First-principles data

r²SCAN run on Zn4Sc3Ge2 (P-62m) finished: bare conduction-electron plasma energy E_p = 2.63 eV, smallest principal value of unscreened ħω_p = 2.55 eV, lowest bulk plasmon energy = 15.03 eV, α_s (opaque sample) = 48 %, visible light transmittance of a 10 nm film = 17 %, width of the energy range where the principal components of Re ε differ in sign = 0.00 eV
r²SCAN run on MoZrN2 (Pnma) finished: bare conduction-electron plasma energy E_p = 2.84 eV, smallest principal value of unscreened ħω_p = 2.54 eV, lowest bulk plasmon energy = 14.99 eV, α_s (opaque sample) = 54 %, visible light transmittance of a 10 nm film = 26 %, width of the energy range where the principal components of Re ε differ in sign = 0.00 eV
r2SCAN+rVV10 run on Pd2CuTe6 (P-31m) finished: bare conduction-electron plasma energy E_p = 5.26 eV, lowest bulk plasmon energy = 17.85 eV, plasmonic figure of merit −ε′/ε″ at 633 nm = 1.3, α_s (opaque sample) = 22 %, visible light transmittance of a 10 nm film = 23 %, width of the energy range where the principal components of Re ε differ in sign = 0.00 eV
r²SCAN run on VSiP (C2/m) finished: bare conduction-electron plasma energy E_p = 2.44 eV, smallest principal value of unscreened ħω_p = 2.27 eV, α_s (opaque sample) = 47 %, visible light transmittance of a 10 nm film = 16 %, width of the energy range where the principal components of Re ε differ in sign = 0.00 eV, mean ε2 over 800–2500 nm (interband only, no Drude term) = 14
r²SCAN run on GaAg (Pmmn) finished: bare conduction-electron plasma energy E_p = 7.35 eV, smallest principal value of unscreened ħω_p = 6.83 eV, lowest bulk plasmon energy = 10.97 eV, plasmonic figure of merit −ε′/ε″ at 633 nm = 1.2, α_s (opaque sample) = 22 %, visible light transmittance of a 10 nm film = 18 %
r²SCAN run on PdBiF6 (Fm-3m) finished: bare conduction-electron plasma energy E_p = 1.94 eV, lowest bulk plasmon energy = 1.57 eV, extent of the optically clear region above the plasmon energy = 0.60 eV, α_s (opaque sample) = 70 %, visible light transmittance of a 10 nm film = 87 %, mean ε2 over 800–2500 nm (interband only, no Drude term) = 4.7
r²SCAN run on K2YHfS4 (P2/m) finished: bare conduction-electron plasma energy E_p = 2.69 eV, smallest principal value of unscreened ħω_p = 1.31 eV, lowest bulk plasmon energy = 1.52 eV, extent of the optically clear region above the plasmon energy = 1.83 eV, α_s (opaque sample) = 73 %, visible light transmittance of a 10 nm film = 90 %
r²SCAN run on Ba2Pd (I41/amd) finished: bare conduction-electron plasma energy E_p = 2.09 eV, smallest principal value of unscreened ħω_p = 2.00 eV, lowest bulk plasmon energy = 6.37 eV, plasmonic figure of merit −ε′/ε″ at 633 nm = 0.41, α_s (opaque sample) = 51 %, visible light transmittance of a 10 nm film = 51 %
r²SCAN run on CuCaSrGe3 (Fmmm) finished: bare conduction-electron plasma energy E_p = 1.86 eV, smallest principal value of unscreened ħω_p = 1.48 eV, lowest bulk plasmon energy = 13.31 eV, α_s (opaque sample) = 57 %, visible light transmittance of a 10 nm film = 23 %, width of the energy range where the principal components of Re ε differ in sign = 0.00 eV
r²SCAN run on Cr3Mo2W (Cmmm) finished: bare conduction-electron plasma energy E_p = 6.15 eV, smallest principal value of unscreened ħω_p = 5.93 eV, lowest bulk plasmon energy = 11.37 eV, α_s (opaque sample) = 37 %, visible light transmittance of a 10 nm film = 11 %, width of the energy range where the principal components of Re ε differ in sign = 0.00 eV
r²SCAN run on Ga4CuNi3Y2 (P-4m2) finished: bare conduction-electron plasma energy E_p = 5.12 eV, smallest principal value of unscreened ħω_p = 4.13 eV, lowest bulk plasmon energy = 14.13 eV, plasmonic figure of merit −ε′/ε″ at 633 nm = 0.67, α_s (opaque sample) = 34 %, visible light transmittance of a 10 nm film = 37 %
r²SCAN run on AuNi4La2As3 (P-4m2) finished: bare conduction-electron plasma energy E_p = 3.27 eV, smallest principal value of unscreened ħω_p = 1.83 eV, lowest bulk plasmon energy = 14.10 eV, α_s (opaque sample) = 48 %, visible light transmittance of a 10 nm film = 30 %, width of the energy range where the principal components of Re ε differ in sign = 0.00 eV
r²SCAN run on Nb3YBa4O12 (Im-3m) finished: bare conduction-electron plasma energy E_p = 2.25 eV, lowest bulk plasmon energy = 1.47 eV, extent of the optically clear region above the plasmon energy = 0.00 eV, α_s (opaque sample) = 79 %, visible light transmittance of a 10 nm film = 97 %, mean ε2 over 800–2500 nm (interband only, no Drude term) = 3.7
r²SCAN run on Pt9Pd2Ti (P4/mmm) finished: bare conduction-electron plasma energy E_p = 4.66 eV, smallest principal value of unscreened ħω_p = 3.50 eV, plasmonic figure of merit −ε′/ε″ at 633 nm = 0.66, α_s (opaque sample) = 26 %, visible light transmittance of a 10 nm film = 16 %, width of the energy range where the principal components of Re ε differ in sign = 0.00 eV
r²SCAN run on MoYC2 (Pnma) finished: bare conduction-electron plasma energy E_p = 3.22 eV, smallest principal value of unscreened ħω_p = 2.65 eV, lowest bulk plasmon energy = 14.84 eV, α_s (opaque sample) = 49 %, visible light transmittance of a 10 nm film = 26 %, width of the energy range where the principal components of Re ε differ in sign = 0.00 eV
r²SCAN run on Zn8Au2Hf (Immm) finished: bare conduction-electron plasma energy E_p = 4.26 eV, smallest principal value of unscreened ħω_p = 3.28 eV, lowest bulk plasmon energy = 12.44 eV, plasmonic figure of merit −ε′/ε″ at 633 nm = 0.16, α_s (opaque sample) = 34 %, visible light transmittance of a 10 nm film = 15 %
r²SCAN run on GaFe7 (I4/mmm) finished: bare conduction-electron plasma energy E_p = 4.76 eV, smallest principal value of unscreened ħω_p = 4.52 eV, lowest bulk plasmon energy = 16.32 eV, plasmonic figure of merit −ε′/ε″ at 633 nm = 0.15, α_s (opaque sample) = 37 %, visible light transmittance of a 10 nm film = 27 %
r²SCAN run on Sc8CP3Te3 (R-3m) finished: bare conduction-electron plasma energy E_p = 2.70 eV, smallest principal value of unscreened ħω_p = 1.62 eV, lowest bulk plasmon energy = 16.65 eV, α_s (opaque sample) = 64 %, visible light transmittance of a 10 nm film = 51 %, width of the energy range where the principal components of Re ε differ in sign = 0.00 eV
r²SCAN run on CuNiCoSi (F-43m) finished: bare conduction-electron plasma energy E_p = 5.02 eV, lowest bulk plasmon energy = 18.65 eV, plasmonic figure of merit −ε′/ε″ at 633 nm = 0.49, α_s (opaque sample) = 40 %, visible light transmittance of a 10 nm film = 32 %, mean ε2 over 800–2500 nm (interband only, no Drude term) = 28
r²SCAN run on Sn2GaTa5 (I4/mcm) finished: bare conduction-electron plasma energy E_p = 3.15 eV, smallest principal value of unscreened ħω_p = 2.59 eV, lowest bulk plasmon energy = 19.50 eV, α_s (opaque sample) = 45 %, visible light transmittance of a 10 nm film = 23 %, width of the energy range where the principal components of Re ε differ in sign = 0.00 eV
r2SCAN+rVV10 run on Bi4Pt3 (C2/m) finished: bare conduction-electron plasma energy E_p = 5.05 eV, smallest principal value of unscreened ħω_p = 3.99 eV, lowest bulk plasmon energy = 14.54 eV, plasmonic figure of merit −ε′/ε″ at 633 nm = 0.58, α_s (opaque sample) = 31 %, visible light transmittance of a 10 nm film = 22 %
r²SCAN run on Bi2NiMg4 (I4/mcm) finished: bare conduction-electron plasma energy E_p = 3.55 eV, smallest principal value of unscreened ħω_p = 3.47 eV, lowest bulk plasmon energy = 13.44 eV, plasmonic figure of merit −ε′/ε″ at 633 nm = 0.58, α_s (opaque sample) = 34 %, visible light transmittance of a 10 nm film = 24 %
r²SCAN run on Au4MgSc5 (P4/mmm) finished: bare conduction-electron plasma energy E_p = 4.68 eV, smallest principal value of unscreened ħω_p = 3.73 eV, lowest bulk plasmon energy = 12.08 eV, plasmonic figure of merit −ε′/ε″ at 633 nm = 0.42, α_s (opaque sample) = 42 %, visible light transmittance of a 10 nm film = 48 %
r²SCAN run on beta-Mn-type Al2Mo3C finished: bare conduction-electron plasma energy E_p = 2.18 eV, plasmonic figure of merit −ε′/ε″ at 633 nm = 0.20, α_s (opaque sample) = 40 %, visible light transmittance of a 10 nm film = 25 %, mean ε2 over 800–2500 nm (interband only, no Drude term) = 55